{"compound": "orthorhombic LaInO₃(100) contacted by cubic FeCo(110)", "method": "r²SCAN+rVV10 with HSE06 band edges", "remark": "this method failed a lab check: a barrier's change between two metals on one substrate", "φBn [eV]": 1.51, "φBp [eV]": 2.84}
{"compound": "Hf₃Si₂ on an AlAs(110) substrate", "method": "r²SCAN with HSE06 band edges", "remark": "this method failed a lab check: a barrier's change between two contacts on one III–V crystal; this method failed a lab check: a barrier's change between two nitrides or other such compounds on Si or Ge", "φBn [eV]": 0.70, "φBp [eV]": 1.29}
{"compound": "cubic Si(111) contacted by tetragonal W₅Si₃(110)", "method": "r²SCAN+rVV10 with HSE06 band edges", "remark": "this method failed a lab check: a barrier's change between two metals on one substrate", "φBn [eV]": 0.45, "φBp [eV]": 0.67}
{"compound": "orthorhombic GaO₂H(100) contacted by monoclinic Ni₃Sn₄(001)", "method": "r²SCAN+rVV10 with HSE06 band edges", "remark": "this method failed a lab check: a barrier's change between two metals on one substrate", "φBn [eV]": 0.62, "φBp [eV]": 4.91}
{"compound": "hexagonal CuI(101̄0) contacted by cubic TiC(100)", "method": "r²SCAN+rVV10 with HSE06 band edges", "remark": "this method failed a lab check: a barrier's change between two metals on one substrate", "φBn [eV]": 2.05, "φBp [eV]": 0.55}
{"compound": "rock-salt NiO(100) contacted by TaN(101̄0) (P6̄m2)", "method": "r²SCAN+rVV10 with HSE06 band edges", "remark": "this method failed a lab check: a barrier's change between two metals on one substrate", "φBn [eV]": 2.67, "φBp [eV]": 1.96}
{"compound": "Mg₀.₆Hf₀.₄O₁.₄/InGaAs₂ interface", "method": "r²SCAN with hybrid band edges", "remark": "a learned potential made the glass; this method failed its lab check", "electron tunneling barrier [eV]": 2.849, "hole tunneling barrier [eV]": 2.843}
{"compound": "TiPt8 on ZnTe(001)", "method": "r²SCAN with HSE06 band edges", "remark": "this method failed its lab check", "φBn [eV]": 1.47, "φBp [eV]": 0.49}
{"compound": "CoGa₃ on an O-terminated diamond(110) substrate", "method": "r²SCAN with HSE06 band edges", "remark": "this method failed its lab check", "φBn [eV]": 3.48, "φBp [eV]": 1.82}
{"compound": "tetragonal Ga₂AsP(100) [zincblende (110)] contacted by α-Ta(110)", "method": "r²SCAN+rVV10 with HSE06 band edges", "remark": "this method failed a lab check: a barrier's change between two metals on one substrate", "φBn [eV]": 0.98, "φBp [eV]": 0.78}
{"compound": "Pm-3m AuZn(100) on R-3 ZnPdF6(12-32)", "method": "r²SCAN+rVV10 with HSE06 band edges", "remark": "this method failed a lab check: a barrier's change between two metals on one substrate", "φBn [eV]": 0.57, "φBp [eV]": 3.33}
{"compound": "HfRh on a BAs(110) substrate", "method": "r²SCAN with HSE06 band edges", "remark": "this method failed its lab check", "φBn [eV]": 1.56, "φBp [eV]": 0.20}
{"compound": "Fm-3m Au(100) on R-3m NaN3(01-12)", "method": "r²SCAN+rVV10 with HSE06 band edges", "remark": "this method failed a lab check: a barrier's change between two metals on one substrate", "φBn [eV]": 3.49, "φBp [eV]": 1.74}
{"compound": "Fm-3m PrH2(110) on Pnma Sr2Sn(100)", "method": "r²SCAN+rVV10 with HSE06 band edges", "remark": "this method failed a lab check: a barrier's change between two metals on one substrate; 4f levels left out", "φBn [eV]": 0.20, "φBp [eV]": 0.33}
{"compound": "Pd2Ga on SiGe(001)", "method": "r²SCAN with HSE06 band edges", "remark": "this method failed its lab check", "φBn [eV]": 0.74, "φBp [eV]": 0.30}
{"compound": "IrSn₂ on a CdTe(001) substrate", "method": "r²SCAN with HSE06 band edges", "remark": "this method failed its lab check", "φBn [eV]": 0.49, "φBp [eV]": 0.75}
{"compound": "hexagonal SrCuAs(101̄0) contacted by cubic YSb(100)", "method": "r²SCAN+rVV10 with HSE06 band edges", "remark": "this method failed a lab check: a barrier's change between two metals on one substrate", "φBn [eV]": 0.68, "φBp [eV]": -0.16}
{"compound": "tetragonal ZnSnAs₂(110) contacted by D03 Fe₃Si(110)", "method": "r²SCAN+rVV10 with HSE06 band edges", "remark": "this method failed a lab check: a barrier's change between two metals on one substrate", "φBn [eV]": -0.13, "φBp [eV]": 0.77}
{"compound": "WN on a Si(110) substrate", "method": "r²SCAN with HSE06 band edges", "remark": "this method failed its lab check", "φBn [eV]": 0.35, "φBp [eV]": 0.77}
{"compound": "Os on a Ga₂AsP(110) substrate", "method": "r²SCAN with HSE06 band edges", "remark": "this method failed a lab check: a barrier's change between two contacts on one III–V crystal; this method failed a lab check: a barrier's change between two nitrides or other such compounds on Si or Ge", "φBn [eV]": 0.91, "φBp [eV]": 0.89}
{"compound": "NbRh on 3C-SiC(110)", "method": "r²SCAN with HSE06 band edges", "remark": "this method failed its lab check", "φBn [eV]": 0.79, "φBp [eV]": 1.43}
{"compound": "LaS on an InAs(001) substrate", "method": "r²SCAN with HSE06 band edges", "remark": "this method failed its lab check", "φBn [eV]": -0.63, "φBp [eV]": 0.88}
{"compound": "Pa-3 PdSb2(100) on P42/mnm MgF2(100)", "method": "r²SCAN+rVV10 with HSE06 band edges", "remark": "this method failed a lab check: a barrier's change between two metals on one substrate", "φBn [eV]": 3.30, "φBp [eV]": 6.34}
{"compound": "Nb₃Rh on a H-terminated diamond(001) substrate", "method": "r²SCAN with HSE06 band edges", "remark": "this method failed its lab check", "φBn [eV]": 4.31, "φBp [eV]": 0.98}